Task: estimate the MS-PBEl result for Zr3TiSeTe7 (P3m1).
Answer: mean density of states in a window of roughly ±0.4 eV centred on E_F 0.381 states/eV per atom

Task: estimate the DFT (PBEsol) result for a neutral W vacancy in WZn6 (Fm-3m) (28-atom cell).
Answer: mean density of states in a window of roughly ±0.4 eV centred on E_F 0.293 states/eV per atom

Task: estimate the LAK result for YPt₄Ga₂Al intermetallic (R3̄m, rhombohedral).
Answer: mean density of states in a window of roughly ±0.4 eV centred on E_F 0.248 states/eV per atom

Task: estimate the DFT (PBEsol) result for fluorine on the oxygen site (3-fold site) in strontium scandium zirconium oxide (Sr₂ScZrO₆) (C2/m, monoclinic) (1 in 18).
Answer: mean density of states in a window of roughly ±0.4 eV centred on E_F 0.726 states/eV per atom

Q: What does DFT (r2SCAN) give for a neutral vacant nickel site (site 2 of 2) in ruthenium nickel silicide (RuNi₃Si₈) (Fmmm, orthorhombic) (24-atom cell)?
A: The mean density of states in a window of roughly ±0.4 eV centred on E_F is 0.241 states/eV per atom.

Q: What does BLYP give for a neutral vacant scandium site (next to 12 Al, 1 Hf and 3 Sc) in Sc₃HfAl₈ intermetallic (Cm, monoclinic) (36-atom cell)?
A: The mean density of states in a window of roughly ±0.4 eV centred on E_F is 0.519 states/eV per atom.

Task: estimate the hybrid DFT (HSE06) result for a neutral vacant iron site (site 2 of 2) in YFe₆Ga₆ intermetallic (Immm, orthorhombic) (26-atom cell).
Answer: mean density of states in a window of roughly ±0.4 eV centred on E_F 0.352 states/eV per atom, spin polarization near E_F -15.30 %, net spin magnetic moment per cell 28.77 Bohr magnetons and highest spin magnetic moment among all atomic sites 2.968 Bohr magnetons

Q: What does DFT (PBEsol) give for C substituting for N (next to 3 Sc and 3 Zr) in Sc5Zr3N8 (R-3m) (1 in 16)?
A: The mean density of states in a window of roughly ±0.4 eV centred on E_F is 0.185 states/eV per atom.

Q: What does DFT (PBEsol) give for magnesium on the silver site in silver nickel telluride (AgNiTe₂) (R3̄m, rhombohedral) (1 in 7)?
A: The mean density of states in a window of roughly ±0.4 eV centred on E_F is 0.558 states/eV per atom.

Task: estimate the DFT (PBEsol) result for Pt4AuSn (P21/m).
Answer: mean density of states in a window of roughly ±0.4 eV centred on E_F 0.566 states/eV per atom, shear modulus (VRH average) 48.33 GPa, E_VRH 135.4 GPa, Voigt-Reuss-Hill Poisson ratio ν_VRH 0.400, v_L (polycrystal) 3.926 km s⁻¹ and speed of sound (shear waves, polycrystal) 1.600 km s⁻¹

Q: What does DFT (r2SCAN) give for palladium on the copper site in La₅CuBi₃ intermetallic (P6₃/mcm, hexagonal) (1 in 4)?
A: The mean density of states in a window of roughly ±0.4 eV centred on E_F is 1.003 states/eV per atom.

Task: estimate the SOGGA result for Sc₂IrPt₃ intermetallic (R3̄m, rhombohedral).
Answer: mean density of states in a window of roughly ±0.4 eV centred on E_F 0.881 states/eV per atom

Q: What does DFT (PBEsol) give for a neutral Ti-on-Pt antisite (next to 2 Pt, 8 Si and 4 W) in TiWPt2Si4 (P4/mmm) (32-atom cell)?
A: The mean density of states in a window of roughly ±0.4 eV centred on E_F is 0.581 states/eV per atom.

Q: What does vdW-DF3-opt1 give for copper germanium sulfide (Imm2, orthorhombic)?
A: The mean density of states in a window of roughly ±0.4 eV centred on E_F is 0.151 states/eV per atom.

Q: What does DFT (PBEsol) give for Ti2TaNbC4 (Pmmm)?
A: The mean density of states in a window of roughly ±0.4 eV centred on E_F is 0.281 states/eV per atom.

Q: What does r²SCAN+rVV10 give for nickel on the cobalt site in V₆RuCo intermetallic (Pm3̄, cubic) (1 in 4)?
A: The mean density of states in a window of roughly ±0.4 eV centred on E_F is 0.846 states/eV per atom.

Q: What does DFT (PBEsol) give for cobalt ruthenium nickel silicide (Co₃RuNi₄Si₄) (Pm, monoclinic)?
A: The mean density of states in a window of roughly ±0.4 eV centred on E_F is 0.769 states/eV per atom, the spin polarization near E_F is -11.77 %, the shear modulus (VRH average) is 86.54 GPa, the E_VRH is 230.4 GPa, the highest Γ-point phonon frequency of the simulation cell is 426.4 cm-1 and the highest spin magnetic moment among all atomic sites is 0.428 Bohr magnetons.

Task: estimate the DFT (r2SCAN) result for bromine on the sulfur site (site 2 of 3) in vanadium sesquisulfide (P1̄, triclinic) (1 in 18).
Answer: mean density of states in a window of roughly ±0.4 eV centred on E_F 0.450 states/eV per atom, spin polarization near E_F 93.19 %, net spin magnetic moment per cell 25 Bohr magnetons and highest spin magnetic moment among all atomic sites 2.046 Bohr magnetons

Task: estimate the r²SCAN+D3(BJ) result for antimony on the selenium site (site 1 of 4) in ordered PtSe₁.₆Te₀.₄ (P1̄, triclinic) (1 in 16).
Answer: mean density of states in a window of roughly ±0.4 eV centred on E_F 0.227 states/eV per atom

Q: What does DFT (r2SCAN) give for Sc₆IrTeSe (P6̄2c, hexagonal)?
A: The mean density of states in a window of roughly ±0.4 eV centred on E_F is 0.952 states/eV per atom and the enthalpy of mixing ΔH_mix from the P6̄2m end members Sc₆IrTe₂ and Sc₆IrSe₂ is 10.09 meV per atom.

Task: estimate the hybrid DFT (HSE06) result for neutral antisite niobium on the aluminum sublattice (8-fold site) in NbCo₂Al₃ intermetallic (P4/mmm, tetragonal) (24-atom cell).
Answer: mean density of states in a window of roughly ±0.4 eV centred on E_F 0.395 states/eV per atom

Q: What does rVV10 give for zinc on the indium site in indium bismuth telluride (In₂Bi₂Te₅) (P3̄m1, trigonal) (1 in 8) (remark: doubtful)?
A: The mean density of states in a window of roughly ±0.4 eV centred on E_F is 0.379 states/eV per atom.

Task: estimate the GAM result for a neutral vacant magnesium site in MgPtAu₆ intermetallic (C2/m, monoclinic) (32-atom cell).
Answer: mean density of states in a window of roughly ±0.4 eV centred on E_F 0.344 states/eV per atom

Q: What does hybrid DFT (HSE06) give for titanium on the zirconium site (17-fold site) in Zr₅CSb₃ (P6₃/mcm, hexagonal) (1 in 20)?
A: The mean density of states in a window of roughly ±0.4 eV centred on E_F is 0.445 states/eV per atom.